DFT results

Calculations on tetragonal CaIrMnSi₂ (space group I4̄m2) with DFT-r2SCAN yield a density of states within about 0.2 eV of the Fermi energy of 0.283 states/eV per atom, a degree of spin polarisation around EF of 11.28 % and a maximum atom-resolved spin moment of 3.034 Bohr magnetons.

Calculations on orthorhombic Ir₅Pt (space group Cmmm) with r2SCAN+SOC yield a density of states within about 0.2 eV of the Fermi energy of 0.963 states/eV per atom.

Calculations on TiAl3-type Pd3In (space group I4/mmm) (+2% biaxial strain in the (110) plane) with r2SCAN+SOC yield a density of states within about 0.2 eV of the Fermi energy of 0.404 states/eV per atom, a mean magnitude of the group velocity on the Fermi surface of 6.607 10⁵ m/s, an E_strained − E_unstrained of 8.053 meV/atom and a ⟨σ∥⟩ (tension positive) of 3.995 GPa.

With DFT-PBEsol, we obtain for orthorhombic PdPt₅Ag₂ (space group Immm) a density of states within about 0.2 eV of the Fermi energy of 0.956 states/eV per atom.

Calculations on LaPdTe (space group P-6m2) with SG4 yield a density of states within about 0.2 eV of the Fermi energy of 0.755 states/eV per atom, a mean magnitude of the group velocity on the Fermi surface of 3.497 10⁵ m/s, a direction-averaged Drude plasma frequency of 3.495 eV, a bare in-plane plasma frequency ωp,ab of 2.940 eV, a ħω_p,c of 4.400 eV and a ⟨ρλ⟩ (orientational average) of 16.17 10⁻¹⁶ Ω m².

With vdW-DF3-opt1, we obtain for monoclinic Pt₃TeS₂Se₃ (space group Cm) (-1% uniaxial strain along [010]) a density of states within about 0.2 eV of the Fermi energy of 0.156 states/eV per atom.

Calculations on Pt2Au3 (space group R-3m) (+2% biaxial strain in the (0001) plane) with r2SCAN+rVV10 yield a density of states within about 0.2 eV of the Fermi energy of 0.460 states/eV per atom.

Calculations on Sc4N3 (space group I4/mmm) with DFT-r2SCAN yield a density of states within about 0.2 eV of the Fermi energy of 0.341 states/eV per atom.

Calculations on D022 TaPd3 (space group I4/mmm) with DFT-PBEsol yield a density of states within about 0.2 eV of the Fermi energy of 0.354 states/eV per atom, a mean magnitude of the group velocity on the Fermi surface of 5.319 10⁵ m/s, a direction-averaged Drude plasma frequency of 4.461 eV, a bare in-plane plasma frequency ωp,ab of 4.651 eV, a ħω_p,c of 4.054 eV and a ⟨ρλ⟩ (orientational average) of 14.91 10⁻¹⁶ Ω m².

With DFT-HSE06, we obtain for Mg4PtPdGe2 (space group P-6m2) a density of states within about 0.2 eV of the Fermi energy of 0.181 states/eV per atom.

Calculations on MgV4AlC2 (space group P-6m2) with DFT-PBEsol yield a density of states within about 0.2 eV of the Fermi energy of 0.581 states/eV per atom, a shear modulus (VRH average) of 108.1 GPa, a Hill-averaged Young's modulus of 260.8 GPa, an elastic stiffness coefficient c11 of 314.2 GPa, an elastic stiffness coefficient c12 of 62.55 GPa and an elastic stiffness coefficient c13 of 78.30 GPa.

With DFT-PBEsol, we obtain for RuPtNi2Ge2 (space group P4mm) a density of states within about 0.2 eV of the Fermi energy of 0.891 states/eV per atom, a degree of spin polarisation around EF of -4.01 %, a shear modulus (VRH average) of 46.52 GPa, a Hill-averaged Young's modulus of 130.3 GPa, an elastic stiffness coefficient c11 of 241.4 GPa and an elastic stiffness coefficient c12 of 211.7 GPa.

Calculations on tetragonal SrZr₂Pt₂ (space group I4/mmm) with MS2 yield a density of states within about 0.2 eV of the Fermi energy of 0.533 states/eV per atom.

With DFT (LDA), we obtain for tetragonal YScGa (space group P4/nmm) (on the lattice of YScSn) a density of states within about 0.2 eV of the Fermi energy of 1.596 states/eV per atom.

Calculations on orthorhombic IrPdO₄ (space group Cmmm) (+1.5% biaxial strain in the (001) plane) with BLYP yield a density of states within about 0.2 eV of the Fermi energy of 0.831 states/eV per atom and a maximum atom-resolved spin moment of 0.005 Bohr magnetons.

Calculations on orthorhombic NiGe (space group Pmmn) with DFT-HSE06 yield a density of states within about 0.2 eV of the Fermi energy of 0.209 states/eV per atom and a mean magnitude of the group velocity on the Fermi surface of 6.180 10⁵ m/s.

Calculations on VRuFe4 (space group F-43m) with AM05 (remark: doubtful) yield a density of states within about 0.2 eV of the Fermi energy of 1.472 states/eV per atom, a degree of spin polarisation around EF of -15.65 % and a maximum atom-resolved spin moment of 1.903 Bohr magnetons.

Calculations on hexagonal SrZn₂Ag₃ (space group P6/mmm) (on the lattice of SrMg2Ag3) with DFT-r2SCAN yield a density of states within about 0.2 eV of the Fermi energy of 0.295 states/eV per atom, a direction-averaged Drude plasma frequency of 5.995 eV, a bare in-plane plasma frequency ωp,ab of 4.993 eV, a ħω_p,c of 7.613 eV, a ⟨ρλ⟩ (orientational average) of 14.25 10⁻¹⁶ Ω m² and a ρ0λ within the basal plane of 18.80 10⁻¹⁶ Ω m².

Calculations on rhombohedral C₃Si₇ (space group R3m) with DFT-HSE06 (remark: doubtful: this method may have relaxed the cell to another structure than the given one) yield a density of states within about 0.2 eV of the Fermi energy of 0.117 states/eV per atom.

With mBEEF, we obtain for tetragonal TiAu₂ (space group I4/mmm) (-1.2% biaxial strain in the (100) plane) a density of states within about 0.2 eV of the Fermi energy of 0.462 states/eV per atom, a mean magnitude of the group velocity on the Fermi surface of 3.010 10⁵ m/s, a degree of spin polarisation around EF of 45.98 % and a maximum atom-resolved spin moment of 0.419 Bohr magnetons.

Calculations on hexagonal Ti₄C₂SbP (space group P6̄m2) with r2SCAN-L yield a density of states within about 0.2 eV of the Fermi energy of 0.517 states/eV per atom.

Calculations on hexagonal Hf₄ZnC₂S (space group P6̄m2) (on the lattice of Hf4ZnN2S) with HISS yield a density of states within about 0.2 eV of the Fermi energy of 0.323 states/eV per atom.

Calculations on orthorhombic ordered Be₂Zr₀.₅Ti₀.₅ (space group Immm) (+0.5% biaxial strain in the (001) plane) with HISS yield a density of states within about 0.2 eV of the Fermi energy of 0.363 states/eV per atom.

Calculations on Al2AuZn3 (space group R-3m) with LAK yield a density of states within about 0.2 eV of the Fermi energy of 0.310 states/eV per atom.